Simulation summary

Compound; Case; Functional; Result
Pd(100) with one top-layer Pd atom replaced by Cu; -; rev-vdW-DF2; "height of Cu above the clean surface's top atoms -0.13 Å; displacement of Cu from the lattice site 0.13 Å; distance from Cu to the nearest Pd 2.64 Å; Bader charge of Cu 0.22 e; largest displacement of a host atom 0.02 Å"
substitutional Cu at a lattice site 0.8 Å below the stepped Ru(10-15) surface; -; rev-vdW-DF2; "height of Cu above the clean surface's top atoms -0.64 Å; displacement of Cu from the lattice site 0.16 Å; distance from Cu to the nearest Ru 2.65 Å; Bader charge of Cu 0.04 e; largest displacement of a host atom 0.04 Å"
one Cu-for-Si substitution 1.5 Å deep in CoSi2(111) with Si termination; Cu relaxes off the site; rev-vdW-DF2; "height of Cu above the clean surface's top atoms 0.39 Å; displacement of Cu from the lattice site 1.85 Å; distance from Cu to the nearest Si 2.32 Å; distance from Cu to the nearest Co 2.46 Å; Bader charge of Cu -0.06 e; largest displacement of a host atom 0.22 Å"
one Cu-for-Si substitution 2.7 Å deep in IrSi(011) with Si termination; axes b < a < c; rev-vdW-DF2; "height of Cu above the clean surface's top atoms -2.59 Å; displacement of Cu from the lattice site 0.11 Å; distance from Cu to the nearest Ir 2.50 Å; distance from Cu to the nearest Si 2.73 Å; Bader charge of Cu 0.23 e; largest displacement of a host atom 0.20 Å"